First-principles data

With rev-vdW-DF2, we obtain for H2O adsorbed on the MeCp-precovered Ir(111) surface (1.9 MeCp/nm²) (surface cell area 1.61 nm²) (remark: this method missed its lab check on clean surfaces) an adsorption energy E_ads (negative = bound) of -0.43 eV. Calculations on the Cl adatom on Co/Si-terminated CoSi(100) at an initial O coverage of 10.2 nm⁻² (surface cell area 1.17 nm²) with r2SCAN+rVV10//rev-vdW-DF2 (remark: the same calculation in rev-vdW-DF2 missed its lab check on clean surfaces; the surface itself rearranges; the energy of spin polarization is rev-vdW-DF2's; the layer rearranges into a lower form than its reference; may include a further rebuilding of the surface; the slab's lower magnetic state isn't used) yield an adsorption energy E_ads (negative = bound) of -3.40 eV. Calculations on Si2H6 on the (110) surface of molybdenum precovered with 5.3 iodine atoms per nm² (surface cell area 1.12 nm²) with rev-vdW-DF2 (remark: this method missed its lab check on clean surfaces; an adsorbed state may be short-lived; only a state on top of the layer, and a chemisorbed one may have been missed; it may split as it lands) yield an adsorption energy E_ads (negative = bound) of -0.28 eV. With rev-vdW-DF2, we obtain for Ru(dmpd)2 adsorbed on Ru(10-11) (dmpd: 2,4-dimethylpentadienyl) (remark: this method missed its lab check) an adsorption energy E_ads (negative = bound) of -1.82 eV. With RPBE//rev-vdW-DF2, we obtain for WOCl4/N(CH3)2-covered tetragonal WSi2(112) (Si-terminated, 3.2 N(CH3)2/nm²) (surface cell area 1.24 nm²) (remark: the same calculation in rev-vdW-DF2 missed its lab check on clean surfaces) an adsorption energy E_ads (negative = bound) of 0.28 eV. With RPBE//rev-vdW-DF2, we obtain for adsorbed Si(CH3)3(N(C(CH3)(NCH3))(CH3)) on the Ni(111) surface (remark: the same calculation in rev-vdW-DF2 missed its lab check) an adsorption energy E_ads (negative = bound) of 1.08 eV and an energy of formation from CH4(g), NH3(g), SiH4(g) and H2(g) of 7.49 eV. Calculations on Al/Ru-terminated RuAl(110) with adsorbed Ru(CO)4 with r2SCAN+rVV10//rev-vdW-DF2 (remark: the same calculation in rev-vdW-DF2 missed its lab check; a bond is so stretched that an adsorbate may be little more than its pieces; a ligand is bound by another atom than usual; the slab's lower magnetic state isn't used) yield an adsorption energy E_ads (negative = bound) of -6.19 eV and a formation energy taking Ru(s), CH4(g), H2O(g) and H2(g) as the reference states of 4.04 eV. Calculations on adsorbed O3 on a bare α-Al2O3 (1-102) surface (molecular adsorbate, areal density 0.82 nm⁻²) with rev-vdW-DF2//r2SCAN+rVV10 (remark: the gap nearly closes, so it's sensitive to the cell and method) yield an adsorption energy (negative if bound) of -1.23 eV. With rev-vdW-DF2, we obtain for SiH2I2 on the Si-terminated (10-12) surface of TaSi2 precovered with 6.5 I/nm² (surface cell area 1.53 nm²) (remark: this method missed its lab check on clean surfaces; the surface itself rearranges; an adsorbed state may be short-lived; it may split as it lands; the search may have missed a lower arrangement of the layer) an adsorption energy E_ads (negative = bound) of -0.49 eV. With ωB97M-V//r2SCAN+rVV10, we obtain for SiH2Cl2 on fluorinated anatase TiO2(001) with on-top F at 4.7 nm⁻² (molecular adsorbate, areal density 0.78 nm⁻²) (remark: not checked against measurements; partly dissociated, with a bond stretched by over 18%; the real surface's reconstruction is left out; at best metastable, as a reacted form is lower in r2SCAN+rVV10) an adsorption energy (negative if bound) of -0.84 eV. With r2SCAN+rVV10, we obtain for TaCl5 on clean β-Si3N4(0001) (molecular adsorbate, areal density 0.67 nm⁻²) (remark: not checked against measurements; partly dissociated, with a bond stretched by over 18%; the surface is metastable, as it has a lower form) an adsorption energy (negative if bound) of -4.55 eV. With RPBE-D3//r2SCAN+rVV10, we obtain for Hf(MeCp)2Me(OMe) adsorbed on amorphous SiO2 with 4.1 Si-CH3 per nm² (molecular adsorbate, areal density 0.69 nm⁻²) (remark: not checked against measurements; one small patch, and a learned potential made the glass) an adsorption energy (negative if bound) of -0.88 eV. With RPBE//rev-vdW-DF2, we obtain for SiH2I2 adsorbed on Si-terminated IrSi(011) (axes b < a < c) precovered with 2.5 CH2CHCH2 per nm² (1.57 nm² cell) (remark: the same calculation in rev-vdW-DF2 missed its lab check on clean surfaces; it may split as it lands) an adsorption energy E_ads (negative = bound) of 0.28 eV. With HSE06-D3//r2SCAN+rVV10, we obtain for SiH2I2 adsorbed on 4H-SiC(0001) with monolayer H termination of the top Si atoms (molecular adsorbate, areal density 1.02 nm⁻²) (remark: not checked against measurements) an adsorption energy (negative if bound) of -0.55 eV. With rev-vdW-DF2, we obtain for MoI4 adsorbed on Si-terminated tetragonal MoSi2(112) precovered with 7.3 H per nm² (1.24 nm² cell) (remark: this method missed its lab check on clean surfaces; the surface itself rearranges; the layer rearranges into a higher form than its reference, and a lower one may exist; it may split as it lands) an adsorption energy E_ads (negative = bound) of -2.15 eV. With ωB97M-V//r2SCAN+rVV10, we obtain for Si2H6 adsorbed on amorphous HfO2 with 6.7 F per nm² (coverage 0.84 per nm², intact) (remark: not checked against measurements; one small patch, and a learned potential made the glass; the surface is metastable, as it has a lower form) an adsorption energy (negative if bound) of -0.70 eV. Calculations on SiH3Cl adsorbed on Ru/Si-terminated CsCl-type RuSi(110) precovered with 6.2 CO per nm² (surface cell area 0.97 nm²) with optB88-vdW//rev-vdW-DF2 (remark: the same calculation in rev-vdW-DF2 missed its lab check on clean surfaces; it may split as it lands) yield an adsorption energy E_ads (negative = bound) of -0.90 eV. Calculations on SiH2I2(ads) on (Ni,Si)-terminated NiSi(111) with preadsorbed Ni (7.8 nm⁻²) (surface cell area 1.16 nm²) with optB88-vdW//rev-vdW-DF2 (remark: the same calculation in rev-vdW-DF2 missed its lab check on clean surfaces; the surface itself rearranges; an adsorbate has partly split; an adsorbed state may be short-lived; it may split as it lands) yield an adsorption energy E_ads (negative = bound) of -3.68 eV. With ωB97M-V//r2SCAN+rVV10, we obtain for XeF2 on the fully Si–Cl terminated Si(111) surface (molecular adsorbate, areal density 0.87 nm⁻²) (remark: not checked against measurements; at best metastable, as a reacted form is lower in r2SCAN+rVV10) an adsorption energy (negative if bound) of -0.23 eV. With rev-vdW-DF2//r2SCAN+rVV10, we obtain for NH2 adsorbed on AlN(0001), with three F for every four top Al atoms (coverage 1.00 per nm², intact) (remark: not checked against measurements; the slab has an unscreened polarization field; a bond of the surface opens) an adsorption energy (negative if bound) of -2.10 eV. With rev-vdW-DF2//r2SCAN+rVV10, we obtain for SiMe3(NMe2) adsorbed on hydroxylated MgO(111), with 13.1 bridging OH per nm² (molecular adsorbate, areal density 1.09 nm⁻²) (remark: not checked against measurements) an adsorption energy (negative if bound) of -0.55 eV. With ωB97M-V//r2SCAN+rVV10, we obtain for H2O2 on bare C-type (bixbyite) Y2O3(111) (molecular adsorbate, areal density 0.52 nm⁻²) (remark: at best metastable, as a reacted form is lower in r2SCAN+rVV10) an adsorption energy (negative if bound) of -1.32 eV. With rev-vdW-DF2, we obtain for AlH(N(CH3)2)2 adsorbed on Al-terminated Ni2Al3(10-11) (remark: this method missed its lab check) an adsorption energy E_ads (negative = bound) of -3.22 eV and a formation energy taking Al(s), CH4(g), NH3(g) and H2(g) as the reference states of 0.43 eV. Calculations on RhCp(CO)2 adsorbed on Rh(100) with r2SCAN+rVV10//rev-vdW-DF2 (remark: the same calculation in rev-vdW-DF2 missed its lab check; an adsorbate's ring lies on the surface, and has nearly left its metal) yield an adsorption energy E_ads (negative = bound) of -4.75 eV and a formation energy taking Rh(s), CH4(g), H2O(g) and H2(g) as the reference states of 6.69 eV.